Calculated properties

| Compound | Case | Theory | Remark | Electron-impact ionization rate coefficient (Maxwellian electrons, kT = 2 eV) [m³/s] | Electron-impact ionization rate coefficient (Maxwellian electrons, kT = 3 eV) [m³/s] | Electron-impact ionization rate coefficient (Maxwellian electrons, kT = 5 eV) [m³/s] | Electron-impact ionization rate coefficient (Maxwellian electrons, kT = 10 eV) [m³/s] |
|---|---|---|---|---|---|---|---|
| gaseous Al(vinyl) | name: vinylaluminium | binary-encounter-Bethe (BEB) theory on G0W0 levels//ωB97X-D3(BJ) | not checked against measurements | 7.6e-16 | 4.3e-15 | 2.1e-14 | 8.4e-14 |
| gaseous Ti(MeCp)F3 | name: trifluoro(methylcyclopentadienyl)titanium | binary-encounter-Bethe (BEB) theory on G0W0 levels//ωB97X-D3(BJ) | not checked against measurements | 3.1e-16 | 2.8e-15 | 2e-14 | 1.2e-13 |